| compound | space group | case | method | defect formation enthalpy ΔH<sub>f</sub> [eV] |
|---|---|---|---|---|
| Al<sub>3</sub>GaP<sub>4</sub> | P-43m | neutral point defect V<sub>P</sub>, 32-site supercell, all Δμ = 0 relative to the elemental phases | DFT-PBE | 4.1 |